Calculated properties

DFT-r2SCAN gives half-Heusler TiCoSb (F-43m) a slope of the CB edge energy vs. temperature at T = 300 K in a fixed cell of -0.14 meV/K, a ZPR_c at fixed lattice constants of -37 meV and a fixed-lattice ΔE_CBM(300 K) of -62 meV.
DFT-r2SCAN gives hexagonal Nd3NiAlS7 (P63, hexagonal) (T/K = 300) a phonon thermal conductivity (κph) of 1.8 W/(m·K), an isotopically pure lattice thermal conductivity of 1.8 W/(m·K), a lattice thermal conductivity of a polycrystal with 100 nm grains of 1.3 W/(m·K), a lattice thermal diffusivity of 1.0 mm²/s, a constant-volume heat capacity of 1.72 MJ/(m³ K) and a heat-capacity-weighted anharmonic phonon linewidth as a percentage of frequency of 2.1.